Pd4In3 [I4/mmm, tetragonal] was studied in MACE-MPA-0 (machine-learned potential), where its minimum optical phonon frequency ω_min at the Γ point (imaginary modes negative) equals 52.31 cm-1. Within MACE-MPA-0 (machine-learned potential), BaSnZr2O6 [Amm2, orthorhombic] is found to have a minimum optical phonon frequency ω_min at the Γ point (imaginary modes negative) of -86.65 cm-1. Within DFT-PBEsol, TiCuNiGa [F-43m] is found to have a minimum optical phonon frequency ω_min at the Γ point (imaginary modes negative) of 141.7 cm-1. Within vdW-DF2, BaBi2O4 [R-3m, rhombohedral] is found to have a minimum optical phonon frequency ω_min at the Γ point (imaginary modes negative) of 44.39 cm-1. Within DFT-PBEsol, MgCd3TeSe3 [R3m, rhombohedral] is found to have a minimum optical phonon frequency ω_min at the Γ point (imaginary modes negative) of 34.78 cm-1. WCu7 [Fm-3m, cubic] was studied in MACE-MPA-0 (machine-learned potential), where its minimum optical phonon frequency ω_min at the Γ point (imaginary modes negative) equals 52.42 cm-1. LaLu2Co2B2O3 [I4/mmm, tetragonal] was studied in PET-MAD-S 1.6 (machine-learned potential), where its minimum optical phonon frequency ω_min at the Γ point (imaginary modes negative) equals -113.5 cm-1. Ir5Ni [Cmmm, orthorhombic] was studied in SevenNet-0 (machine-learned potential), where its minimum optical phonon frequency ω_min at the Γ point (imaginary modes negative) equals 67.40 cm-1. Within PET-OMat-S (machine-learned potential), LaNbB4 [P6/mmm] is found to have a minimum optical phonon frequency ω_min at the Γ point (imaginary modes negative) of 150.6 cm-1. CsNa2As [Pmmn] was studied in DFT-PBEsol, where its minimum optical phonon frequency ω_min at the Γ point (imaginary modes negative) equals 40.25 cm-1. Within DFT-HSE06, Y2PtZn [P4/mmm, tetragonal] is found to have a minimum optical phonon frequency ω_min at the Γ point (imaginary modes negative) of 82.04 cm-1. Within SevenNet-0 (machine-learned potential), Lu9ZnGa2 [Cmmm, orthorhombic] (remark: doubtful: it relaxed to a cell whose proportions differ from the given one's by over 8%) is found to have a minimum optical phonon frequency ω_min at the Γ point (imaginary modes negative) of 38.42 cm-1.